Calculated properties

When niobium replacing indium in zinc-blende indium monoantimonide (F-43m, no. 216) is calculated with DFT-HSE06 (remark: this method missed its lab check), the sole stable charge state is 0.00 e.

When Ba on Cd's site in wurtzite CdS (P63mc) is calculated with r²SCAN+rVV10 with HSE06 band edges (remark: a further charge may be stable), the sole stable charge state is 0.00 e.